crystal & symmetry & system & method & remark & result \\
\hline
CsHSe & P2$_{1}$/m & (110) face, 10.8 Å thick film & N12-SX & - & CBM depth below vacuum 1.17 eV \\
MgInSnBi & - & (110) film, about 7 Å thick (on the ordered crystal's own axes), with Cd for the outermost In & HSE03 & - & calculated band gap 0.00 eV \\
RuRhCoNi$_{2}$ & Cm & - & DFT-r2SCAN & - & net magnetization 1.04 μ_B/atom \\
TaSi2 & P3112 & Mn substituting for Ta, 1 in 9 & DFT-PBEsol & - & density of states N(E) averaged over approximately E$_{F}$ ± 0.4 eV 0.318 states/eV per atom \\
CuC$_{2}$NH$_{2}$Br & P-1 & two-dimensional crystal, 2 layers thick & r²SCAN+D3(BJ) & - & CBM depth below vacuum 3.67 eV \\
CrZrCN & R3m & (11-20) face, 9.4 Å thick film & DFT-PBEsol & not the ground state; doubtful & average nearest-neighbor distance ⟨d$_{NN}$⟩ 1.986 Å; distance between the top and bottom atomic planes of the slab 7.749 Å; minimum interatomic distance 1.831 Å \\
zinc-blende aluminium nitride & - & Zn incorporated on the Al sublattice, substituted fraction x = 1/27 & r²SCAN+D3(BJ) & - & net μ$_{spin}$ per cell 1 μB; maximum site-projected spin moment 0.130 μB \\
Ta$_{3}$Nb$_{8}$ & C2/m & Hf incorporated on the Ta sublattice (site 1 of 2), 11.1% Hf doping & WC & - & density of states N(E) averaged over approximately E$_{F}$ ± 0.4 eV 1.404 states/eV per atom \\
MoReS$_{3}$Se & Cm & neutral Mo antisite on the Re site (next to 6 S), 24-atom supercell, referenced to the pure elements & r²SCAN+rVV10+SOC & doubtful: it includes the strain energy of another functional's geometry & energy of formation -1.90 eV \\
Ta4MoS3Se7 & Cm & Cl substituting for S (site 1 of 3), 1 in 9 & SevenNet-l3i5 (machine-learned potential) & doubtful: it includes the strain energy of another functional's geometry & energy of substitution -0.29 eV \\
Hg$_{5}$ZnTe$_{6}$ & P3m1 & neutral Hg monovacancy (site 5 of 5), 48-atom supercell, referenced to the pure elements & DFT (LDA) & doubtful: it includes the strain energy of another functional's geometry & energy of formation 1.84 eV \\
RbAu2PSe4 & I222 & (010) surface, 12.0 Å film & DFT-r2SCAN & - & γ$_{surf}$ 0.11 J/m^2 \\
HfRuRhIn & F-43m & neutral Ru antisite on the Hf site, calculated in a cell of 32 atoms & TM & doubtful: the average over energy may be far from the value at the Fermi level itself, and can even change the other way & density of states N(E) averaged over approximately E$_{F}$ ± 0.4 eV 0.395 states/eV per atom \\
RhNi & I4$_{1}$/amd & (100) face, 7.2 Å thick film & HSEsol & doubtful: the cells may be in different spin or electronic states, so their differences needn't come from the stated change & WF 5.24 eV \\
ordered Hf$_{0.5}$Ti$_{0.5}$GeO$_{4}$ & Cm & - & RS-DDH & - & calculated largest energy gap near the Fermi level 5.217 eV; calculated occupied-unoccupied gap 5.217 eV \\
InGeO$_{3}$ & P-31m & (10-10) face, 18.5 Å thick film & DFT (LDA) & - & ionisation energy 5.83 eV \\
Ti$_{3}$Mo$_{2}$Co & P4/mmm & - & optB88-vdW & - & calculated band gap 0.00 eV \\
Rh$_{4}$Cu & I4/m & (110) face, 8.4 Å thick film & rev-vdW-DF2 & doubtful: it includes the strain energy of another functional's geometry & γ$_{surf}$ 2.83 J/m^2 \\
Co$_{3}$Ni$_{2}$Cu$_{2}$ & R3m & Ir incorporated on the Co sublattice (next to 9 Co and 3 Ni), 16.7% Ir doping & DFT-r2SCAN & - & a-axis lattice constant 2.525 Å; lattice parameter c 43.06 Å; mean dopant–neighbour distance over the 12 closest atoms 2.563 Å; volume change per atom 4.108 % \\
Zr4CuAs & P4/mcc & - & DFT (LDA) & doubtful: it includes the strain energy of another functional's geometry & E$_{form}$ -0.51 eV per atom \\
Y$_{5}$InGa$_{2}$ & Fmmm & Hg incorporated on the In sublattice, substituted fraction x = 1/4 & DFT (LDA) & doubtful: it includes the strain energy of another functional's geometry & energy of substitution -0.21 eV \\
YScMn$_{2}$CSi$_{2}$ & Cm & - & DFT-PBEsol & - & density of states N(E) averaged over approximately E$_{F}$ ± 0.4 eV 0.658 states/eV per atom; spin polarization around the Fermi energy -0.63 %; maximum site-projected spin moment 0.728 μB \\
PdIn & Pm-3m & Sc substituting for In, 1 in 16 & WC & - & density of states N(E) averaged over approximately E$_{F}$ ± 0.4 eV 0.388 states/eV per atom \\
Rb$_{2}$CdNiF$_{6}$ & Fm-3m & neutral Rb monovacancy, calculated in a cell of 30 atoms & DFT-r2SCAN & not the ground state & mean outward displacement of first-shell atoms from the defect site 0.059 Å; maximum host-atom displacement Δr$_{max}$ 0.092 Å \\
MnAg3S4 & I-42m & - & HSE12s & - & net magnetization 0.25 μ_B/atom \\
SrAsH & P2$_{1}$/m & Si incorporated on the As sublattice, substituted fraction x = 1/16 & PBE0 & doubtful & calculated largest energy gap near the Fermi level 1.156 eV \\
Na$_{5}$PuO$_{6}$ & C2/m & S incorporated on the O sublattice (site 1 of 2), substituted fraction x = 1/18 & DFT-r2SCAN & doubtful: it includes the strain energy of another functional's geometry & energy of substitution 2.89 eV \\
UCuC$_{2}$ & P4/nmm & (100) face, 3.5 Å thick film & PBEsol+SOC & - & WF 3.21 eV \\
Co4PtNi4 & I4/mmm & (110) surface, 10.6 Å film & DFT-r2SCAN & doubtful: the run may have ended in a false, metastable or unconverged electronic or spin state & density of states N(E) averaged over approximately E$_{F}$ ± 0.2 eV 0.833 states/eV per atom; spin polarization around the Fermi energy -62.78 % \\
TiPt$_{4}$Pd$_{3}$Si$_{8}$ & Pm & Co incorporated on the Pt sublattice (site 3 of 4), substituted fraction x = 1/8 & DFT-PBEsol & - & energy of substitution 0.49 eV \\
tialite (dialuminium titanium pentaoxide) & - & Sn incorporated on the Al sublattice, substituted fraction x = 1/12 & DFT (LDA) & doubtful & net μ$_{spin}$ per cell 0.000 μB; maximum site-projected spin moment 0.000 μB \\
Hf$_{5}$N$_{4}$ & I4/m & (100) face, 14.2 Å thick film & BLYP & - & density of states N(E) averaged over approximately E$_{F}$ ± 0.2 eV 0.456 states/eV per atom \\